{"compound": "Be2TeSe", "space_group": "I-42d", "method": "DD-r²SCANH with spin-orbit coupling", "excess of the smallest direct bandgap over the fundamental bandgap at the DD-r2SCANH level [eV]": 0.00}
{"compound": "gamma-magnesium orthogermanate", "method": "DD-r²SCANH with spin-orbit coupling", "excess of the smallest direct bandgap over the fundamental bandgap at the DD-r2SCANH level [eV]": 0.00}